Calculated properties

orthorhombic YMgSn (No. 62) by r2SCAN meta-GGA => computed band-gap energy 0.00 eV
KBe4As3 (P4/mmm) by r2SCAN meta-GGA => cell volume per atom 17.4 Å³/atom